Calculations on an O atom (bonded to 2 In, 1 Ga and 1 Zn; 2.66 Å from the defect) at interstitial H (charge -1; as H on metal; nearest metals Ga at 1.6 Å, Zn at 1.8 Å, Zn at 2.5 Å, Ga at 2.6 Å and Zn at 2.7 Å) in a-InGaZnO4 (cooling rate 3 K/ps) with r²SCAN (remark: such values missed their lab check; a learned potential made the glass; usually not the lowest form at this charge; the sign means little, as η is near 1) yield a C_Q (e²qQ/h) of ¹⁷O of -1.31 MHz and a quadrupolar asymmetry of 0.98. Calculations on the reaction PhEt* → cyclo[C(CHCH3)CHCHCHCHCH]* + H* on Ru(0001) (PhEt: ethylbenzene) with rev-vdW-DF2 (remark: this method missed its lab check) yield an activation barrier relative to the adsorbed reactant of 0.17 eV and a transition-state energy relative to the gas-phase reactant of -2.45 eV. Calculations on an As_Al center in cubic aluminum antimonide (AlSb) [F-43m] with DD-RSH-CAM (remark: spin-orbit coupling matters here, and is left out; a charge may not be stable) yield an E(+/2+) - E_VBM of 0.25 eV, an E_CBM - E(+/2+) of 1.54 eV, an E(2−/0) - E_VBM of 1.78 eV and an E_CBM - E(2−/0) of 0.01 eV. Calculations on OH elimination from gaseous CH2OH⁺ yielding CH2⁺ (parent molecule: hydroxymethyl radical) with ωB97M-V//ωB97X-D3(BJ) (remark: not checked against measurements) yield a 0 K dissociation energy of 7.36 eV. With rev-vdW-DF2, we obtain for CH adsorbed on the silicon-terminated (112) face of tetragonal MoSi2 already carrying 16.9 silicon adatoms per square nanometer (lateral cell area: 1.24 nm²) (remark: the surface itself rearranges; the layer rearranges into a lower form than its reference; the layer has a lower arrangement that the search missed) a smallest bond length between C of the adsorbate and Si of the surface of 1.89 Å and a C–H bond length in the adsorbate of 1.10 Å. Calculations on a substrate-free HfO2 film 6 cation layers thick, cut parallel to the (100) plane of the antipolar Pbca crystal (indexed with a = 10.0 Å, b = 5.2 Å, c = 5.0 Å, coverage of 2 HCl per 26 Å² on each surface) with one-shot HSE06 on r2SCAN+rVV10 orbitals and geometries (remark: not checked against measurements; sensitive to the arrangement of H; the k-mesh can miss a band edge) yield an E_vac − E_VBM averaged over both surfaces of 8.66 eV, an E_ea averaged over the two sides of 3.37 eV and a computed band gap (counting any surface states) of 5.29 eV. Calculations on substitutional zinc (Zn_Hf) near the interface in an amorphous HfO2-on-In3GaZn2O8 stack, both layers amorphous (5.8 Å from interface 2 in a-HfO2, coordinated by 6 O) with HSE06 (remark: one site in one model; this method missed its lab check) yield a thermodynamic transition level ε(0/-2) relative to the valence band maximum of amorphous In3GaZn2O8 of 1.30 eV, a depth of the (0/-2) defect level below the conduction band edge of amorphous In3GaZn2O8 of 0.97 eV, a thermodynamic transition level ε(0/-2) relative to the valence band maximum of amorphous HfO2 of 1.20 eV and a depth of the (0/-2) defect level below the conduction band edge of amorphous HfO2 of 4.35 eV. With HSE06, we obtain for a C dangling bond with three Si neighbors and an added H atom near the 4H-SiC(11-20)/SiO2 interface (distance 0.9 Å from interface 1 into 4H-SiC) (remark: one site in one model) a net magnetic moment (spin only) in charge state 0 of 0.00 μB.